Crystal, Space group, System, Functional, Remark, ΔEf [eV per atom], experiment
TiMoPd4, "C2/m, #12", -, DFT-LDA, doubtful: it includes the strain energy of another functional's geometry, -0.4, -
Fe5PtZnNi3, "P4mm, #99", -, DFT (PBEsol), -, 0.0, -
ordered PbHf0.5Zr0.5O3, "Fm-3m, #225", -, DFT-LDA, -, -2.9, -
Tl2Se5, "C2/m, #12", -, DFT (PBEsol), -, -0.1, -
Li2ScGaSe2Te2, P1, -, r2SCAN meta-GGA, doubtful: it includes the strain energy of another functional's geometry, -1.1, -
YSc5SiSe3S2, "Cm, #8", -, DFT (PBEsol), -, -1.7, -
Al3B5N5P3, "P3m1, #156", -, SCAN+rVV10, -, -0.3, -
Ti3Si5Ge, "C2, #5", -, HSE06 hybrid DFT, -, -0.5, -
Sn2GeZnSe4, "Pm, #6", -, DFT-LDA, doubtful: it includes the strain energy of another functional's geometry, -0.3, -
Ag2BiSbO4, "C2, #5", -, DFT-LDA, doubtful: it relaxed to a cell whose proportions differ from the given one's by over 8%, -0.8, -
GaAl4NAs4, "Imm2, #44", -, r²SCAN+D3(BJ), doubtful: it includes the strain energy of another functional's geometry, -0.6, -
Ba2Ca2SbBiSe, "I4mm, #107", -, MS1, doubtful: it includes the strain energy of another functional's geometry, -1.3, -
Rh2CoPb, "I4/mmm, #139", -, r2SCAN meta-GGA, doubtful: it relaxed to a cell whose proportions differ from the given one's by over 8%, 0.0, -
Y3Mg4Al2, C2/m, -, optPBE-vdW, -, -0.2, -
ordered TaCoSi0.5Ge0.5, "Pm, #6", -, r2SCAN meta-GGA, -, 0.0, -
Sr4AuCu3, Pmm2, -, BEEF-vdW, -, -0.3, -
BiTeF, "P63mc, #186", -, DFT-LDA, -, -1.2, -
KAsH4, C2, -, DFT (PBEsol), -, 0.0, -
NaAlSiO4, "C2, #5", -, DFT (PBEsol), -, -2.8, "NaAlSiO4 (nepheline, P63): formation enthalpy = -2092.8 kJ/mol (298 K)"
Fe3In2B2, Cmmm, spins ferromagnetic, DFT (PBEsol), -, -0.1, -
La2CoPt3Ge4, "P-4m2, #115", spins ferromagnetic, DFT (PBEsol), -, -0.9, -
Hf2Cu2GeSiAs2, P-4m2, -, DFT (PBEsol), -, -0.6, -
thallium hexafluoroantimonate (TlSbF6), "R-3m, #166", started as C2/m, HSE06 hybrid DFT, -, -2.4, -
NaAg3HfS4, Imm2, -, HSE06 hybrid DFT, -, -0.8, -
TaW5, C2/m, -, DFT-LDA, -, -0.1, -
ZnPbP2, "Aem2, #39", -, r2SCAN meta-GGA, -, -0.1, -
Mg4Sn3S7, Imm2, -, DFT (PBEsol), -, -1.0, -
Pd7Ge4, Imm2, -, MACE-MPA-0 (machine-learned potential), -, -0.5, -
RuCuAl, "Imma, #74", -, DFT (PBEsol), -, -0.1, -
VMo2Si3C6, "P3m1, #156", -, DFT (PBEsol), -, 0.2, -
Ca2SbH, "P4/nmm, #129", -, PET-OMat-S (machine-learned potential), -, -0.9, -
Ta3SnGe5, "C2, #5", -, SOGGA11, doubtful: it includes the strain energy of another functional's geometry, -0.2, -